Computed values

Calculations on the (100) surface of HoS (Fm-3m) (ending in HoS over HoS) with r²SCAN yield a vacuum work function of 2.28 eV. With r²SCAN, we obtain for the (100) surface of Ni4Ge3Si (Pm) (ending in half a plane of Ge over Ge and 2 Ni) a vacuum work function of 4.80 eV. Calculations on trigonal Pt2Al3 (0001) (P-3m1) (Al termination above Pt) with r²SCAN yield a vacuum work function of 4.30 eV. Calculations on tetragonal CrFe6Ge (101) (P4/mmm) (a half layer of CrGe termination above 2 Fe) with r²SCAN yield a vacuum work function of 4.17 eV. Calculations on L21 Co2VAl (111) (a half layer of Al termination above Co) with r²SCAN yield a vacuum work function of 4.50 eV. With r²SCAN, we obtain for hexagonal La6NiGa2 (10-10) (P-62m) (La termination above Ga) a vacuum work function of 2.75 eV. With r²SCAN, we obtain for the (001) surface of Cr4As3 (Cm) (ending in Cr over CrAs) a vacuum work function of 3.80 eV. With r²SCAN, we obtain for thiospinel CuZr2S4 (110) (a half layer of ZrS2 termination above CuZrS2) a vacuum work function of 3.95 eV. With r²SCAN, we obtain for C11b Hf2Cu (001) (Cu termination above Hf) a vacuum work function of 4.30 eV. With r²SCAN, we obtain for orthorhombic NiUSe3 (010) (Pnma) (Ni termination above Se) a vacuum work function of 5.33 eV. Calculations on the (100) surface of Zr2Si (I4/mcm) (ending in half a plane of Si over Zr) with r²SCAN yield a vacuum work function of 4.02 eV. With r²SCAN, we obtain for tetragonal Ca2Zn3Ga4Ge (001) (P-4m2) (Ca termination above Ga) a vacuum work function of 2.33 eV. With r²SCAN, we obtain for the (111) surface of Ni2TiAl (Fm-3m) (ending in Ni over Al) a vacuum work function of 4.03 eV. With r²SCAN, we obtain for the (11-20) surface of TmMnGe (P-62m) (ending in 2 Mn over 3 Ge) a vacuum work function of 3.73 eV. Calculations on the (110) surface of MgNi2O4 (I41/amd) (ending in 2 O over 2 Ni) with r²SCAN yield a vacuum work function of 5.95 eV. Calculations on rhombohedral Zr8C5N3 (0001) (R-3m) (a half layer of Zr termination above 4 C) with r²SCAN yield a vacuum work function of 2.91 eV.